First-principles data

compound; system; method; remark; solid-to-vapor entropy change at 1 bar and 298 K [J/(mol K)]
SbBr3 in solid form; molecular crystal, space group Pnma; rev-vdW-DF2; "this method missed its lab check on differences between like compounds; probably too high, as the crystal has no thermal expansion or disorder; the crystal's bond lengths may be wrong, to judge by measurements"; 177
solid C2H4Cl6Ge2 (SMILES [Cl][Ge]([Cl])([Cl])[CH2][CH2][Ge]([Cl])([Cl])[Cl]); molecular crystal, space group P21/c, 2 formula units per primitive cell, hypothetical packing copied from the Si analogue; rev-vdW-DF2; "this method missed its lab check on differences between like compounds; probably too high, as the crystal has no thermal expansion or disorder"; 207
solid Ge3NH9 (SMILES [GeH3][N]([GeH3])[GeH3]); molecular solid in P-1, primitive cell of 2 formula units, assumed to pack like the corresponding silicon compound; rev-vdW-DF2; "this method missed its lab check on differences between like compounds; probably too high, as the crystal has no thermal expansion or disorder"; 182
SiH4 in solid form; molecular crystal, space group P212121, 4 formula units per primitive cell, hypothetical packing copied from the Ge analogue; rev-vdW-DF2; "this method missed its lab check on differences between like compounds; probably too high, as the crystal has no thermal expansion or disorder; the crystal has an imaginary mode"; 111
solid Ru(C5H4Br)(C5H5) (C5H4Br has SMILES Brc1ccc[cH-]1); molecular crystal, SG P21/m, 2 f.u./primitive cell; rev-vdW-DF2; "this method missed its lab check on differences between like compounds; probably too high, as the crystal has no thermal expansion or disorder"; 206
sublimation 1/2 Zr2(NMe2)8(s) → ZrC8H24N4(g); molecular solid in C2/c, primitive cell of 2 formula units, assumed to pack like the corresponding hafnium compound; rev-vdW-DF2; "this method missed its lab check on differences between like compounds; probably too high, as the crystal has no thermal expansion or disorder; a very soft mode may overstate the entropy and pressure"; 292
solid C6H16F4N2Si (SMILES C[N+]1(C)CC[N+](C)(C)[Si-2]1(F)(F)(F)F); crystalline molecular solid of P21 symmetry, 2 formula units per primitive unit cell; rev-vdW-DF2; "this method missed its lab check on differences between like compounds; probably too high, as the crystal has no thermal expansion or disorder"; 200
the sublimation 1/2 Nb2Cl10(s) → NbCl5(g); molecular crystal, space group C2/m, 3 formula units per primitive cell; rev-vdW-DF2; "this method missed its lab check on differences between like compounds; probably too high, as the crystal has no thermal expansion or disorder"; 189
sublimation 1/2 Y2(C4H14NSi2)6(s) → YC12H42N3Si6(g) (C4H14NSi2 has SMILES C[SiH](C)[N-][SiH](C)C); molecular crystal, SG P-1, 2 f.u./primitive cell; rev-vdW-DF2; "this method missed its lab check on differences between like compounds; probably too high, as the crystal has no thermal expansion or disorder"; 336
solid Ga(thf)Cl3; molecular crystal, SG P21/m, 2 f.u./primitive cell; rev-vdW-DF2; "this method missed its lab check on differences between like compounds; probably too high, as the crystal has no thermal expansion or disorder"; 192
solid Mo(C5H4tBu)2Br2; crystalline molecular solid of P21212 symmetry, 2 formula units per primitive unit cell; rev-vdW-DF2; "this method missed its lab check on differences between like compounds; probably too high, as the crystal has no thermal expansion or disorder"; 221
solid C4H9F3Si (SMILES C[Si](C)(C)C(F)(F)F); molecular crystal, space group P21/m, 2 formula units per primitive cell; rev-vdW-DF2; "this method missed its lab check on differences between like compounds; probably too high, as the crystal has no thermal expansion or disorder"; 171
sublimation In2(C2H6NO)2(Me)4(s) → In2(C2H6NO)2(Me)4(g) (C2H6NO has SMILES CN(C)[O-]); molecular solid in P21/c, primitive cell of 2 formula units, assumed to pack like the corresponding gallium compound; rev-vdW-DF2; "this method missed its lab check on differences between like compounds; probably too high, as the crystal has no thermal expansion or disorder; the real compound may be bridged, and far less volatile"; 233
sublimation reaction 2 InBr3(s) → In2Br6(g); layer lattice, sp. gr. C2/m, primitive-cell Z = 2; rev-vdW-DF2; "this method missed its lab check on differences between like compounds; probably too high, as the crystal has no thermal expansion or disorder; the volume may be wrong, to judge by measurements"; 254
the sublimation 1/4 Ta4F20(s) → TaF5(g); molecular crystal, space group C2/m, 1 formula unit per primitive cell; rev-vdW-DF2; "this method missed its lab check on differences between like compounds; probably too high, as the crystal has no thermal expansion or disorder; a very soft mode may overstate the entropy and pressure"; 186
sublimation reaction 2 VOF3(s) → V2F6O2(g); layer lattice, sp. gr. P21/c, primitive-cell Z = 4; rev-vdW-DF2; "this method missed its lab check on differences between like compounds; probably too high, as the crystal has no thermal expansion or disorder; the volume may be wrong, to judge by measurements"; 218
the sublimation 1/2 W2Br8S2(s) → WBr4S(g); molecular crystal, space group P21/c, 2 formula units per primitive cell; rev-vdW-DF2; "this method missed its lab check on differences between like compounds; probably too high, as the crystal has no thermal expansion or disorder; the crystal's vibrations may need more k-points"; 191
Os(C5H5)2 in solid form; molecular crystal, space group Pnma, 4 formula units per primitive cell, hypothetical packing copied from the Ru analogue; rev-vdW-DF2; "this method missed its lab check on differences between like compounds; probably too high, as the crystal has no thermal expansion or disorder"; 182
direct conversion of solid ZnCl2 into ZnCl2 vapor; framework structure, space group Pna21, 4 formula units per primitive cell; rev-vdW-DF2; "this method missed its lab check on differences between like compounds; probably too high, as the crystal has no thermal expansion or disorder"; 165
solid Co(iPr-amd)2; crystalline molecular solid, C2/c, 2 formula units per primitive unit cell, crystallographic disorder removed in the model; rev-vdW-DF2; "this method missed its lab check on differences between like compounds; probably too high, as the crystal has no thermal expansion or disorder"; 282
sublimation 1/2 Ti2(C6H15NSi)2(NMe2)4(s) → TiC10H27N3Si(g) (C6H15NSi has SMILES CC[Si]([N-2])(CC)CC); molecular crystal, SG P21/c, 2 f.u./primitive cell; rev-vdW-DF2; "this method missed its lab check on differences between like compounds; probably too high, as the crystal has no thermal expansion or disorder"; 281
Co(SiF3)(CO)4 in solid form; molecular crystal, space group Cmce, 4 formula units per primitive cell; rev-vdW-DF2; "this method missed its lab check on differences between like compounds; probably too high, as the crystal has no thermal expansion or disorder"; 193
sublimation 1/2 Al2(C7H10F6NO2)2(Me)4(s) → AlC9F6H16NO2(g) (C7H10F6NO2 has SMILES COCCNCC([O-])(C(F)(F)F)C(F)(F)F); molecular solid in P21/c, primitive cell of 2 formula units, assumed to pack like the corresponding indium compound; rev-vdW-DF2; "this method missed its lab check on differences between like compounds; probably too high, as the crystal has no thermal expansion or disorder"; 254
AsI3 in solid form; molecular crystal, SG R-3, 2 f.u./primitive cell; rev-vdW-DF2; "this method missed its lab check on differences between like compounds; probably too high, as the crystal has no thermal expansion or disorder; the crystal's bond lengths may be wrong, to judge by measurements; the crystal's vibrations may need more k-points"; 185
Au(PF3)Cl in solid form; molecular solid crystallizing in Pnma with 4 formula units in the primitive cell; rev-vdW-DF2; "this method missed its lab check on differences between like compounds; probably too high, as the crystal has no thermal expansion or disorder"; 177
solid Ir(C6H10)(C5H5) (C6H10 has SMILES C=C(C)C(=C)C); molecular solid in P21/c, primitive cell of 4 formula units, assumed to pack like the corresponding cobalt compound; rev-vdW-DF2; "this method missed its lab check on differences between like compounds; probably too high, as the crystal has no thermal expansion or disorder"; 201
solid Ti(C7H7)(C5H4Me) (C7H7 has SMILES C1=CC=C[CH-]C=C1); molecular solid in P21/c, primitive cell of 4 formula units, assumed to pack like the corresponding zirconium compound; rev-vdW-DF2; "this method missed its lab check on differences between like compounds; probably too high, as the crystal has no thermal expansion or disorder; a very soft mode may overstate the entropy and pressure"; 201
solid Ru(C9H12)(C10H8) (C9H12 has SMILES C1=CC2CC=CC(C1)C2, C10H8 has SMILES c1ccc2ccccc2c1); molecular crystal, SG P-1, 2 f.u./primitive cell; rev-vdW-DF2; "this method missed its lab check on differences between like compounds; probably too high, as the crystal has no thermal expansion or disorder"; 216
solid Zn(Et)2; molecular crystal, SG I41md, 2 f.u./primitive cell; rev-vdW-DF2; "this method missed its lab check on differences between like compounds; probably too high, as the crystal has no thermal expansion or disorder"; 196
Cr(C6H6)2 in solid form; molecular crystal, space group Pa-3, 4 formula units per primitive cell; rev-vdW-DF2; "this method missed its lab check on differences between like compounds; probably too high, as the crystal has no thermal expansion or disorder"; 169
solid Y(C5HMe4)3 (C5HMe4 has SMILES Cc1c(C)c(C)[cH-]c1C); molecular crystal, space group R-3, 2 formula units per primitive cell; rev-vdW-DF2; "this method missed its lab check on differences between like compounds; probably too high, as the crystal has no thermal expansion or disorder"; 237
solid Hf(C9H27Si4)(NMe2)3 (C9H27Si4 has SMILES C[Si](C)(C)[Si-]([Si](C)(C)C)[Si](C)(C)C); molecular crystal, SG R3c, 2 f.u./primitive cell; rev-vdW-DF2; "this method missed its lab check on differences between like compounds; probably too high, as the crystal has no thermal expansion or disorder"; 244